First-principles data

| Formula | Symmetry | Case | Functional | Remark | Distance from gallium to the closest atom in its first coordination shell [Å] | Longest Ga bond length in the first coordination shell [Å] |
|---|---|---|---|---|---|---|
| Ga2STe2 | Imm2 | +1.5% biaxial strain in the (100) plane | HSE06 hybrid DFT | doubtful: two programs disagree under PBEsol | 2.233 | 2.233 |